DFT results

* Ag₆CuF₁₂ [R3̄, #148]: DFT (r2SCAN) site moments (Ag) 0.28 μB, site moments (Cu) -1.07 μB
* Sc₆AlSn₂ [P6̄2m, #189]: DFT (r2SCAN) site moments (Al) -0.07 μB, site moments (Sn) -0.06 μB
* Mg₂Cr₃TiS₈ [R3̄m, #166]: DFT (r2SCAN) site moments (Cr) 2.83 μB, site moments (Ti) 0.76 μB
* Cs4CmO5 [I4]: DFT (r2SCAN) site moments (Cm) 4.69 μB
* CsMnZrS₃ [Cmcm, #63]: r²SCAN+rVV10 site moments (Mn) 3.73 μB, site moments (Zr) -0.25 μB
* Ce₂NpO₆ [P3̄m1, #164]: DFT (r2SCAN) site moments (Ce) 0.07 μB, site moments (Np) 2.60 μB
* Ti₃MoRu [Cmcm, #63]: DFT (r2SCAN) site moments (Mo) -0.06 μB, site moments (Ru) -0.06 μB
* WMo₂Cr [F4̄3m, #216]: DFT (r2SCAN) site moments (W) -0.23 μB, site moments (Cr) 0.73 μB